DFT results

## one extra water molecule, undissociated or as two hydroxyl groups, in amorphous In-Ga oxide with In:Ga = 2:1
r2SCAN results
remark: a learned potential made the glass; not checked against measurements, and a related check on crystals missed
standard deviation over sites beside voids of the energy as two hydroxyls less that as the whole molecule: 0.37 eV